Computed values

When HfVIrAl (F-43m, no. 216) is calculated with DFT-r2SCAN, the 3p-projected electron count per Al site in the occupied bands is 2.5 and the centroid of the occupied Al 3p PDOS (E_VBM = 0) is -3.41 eV.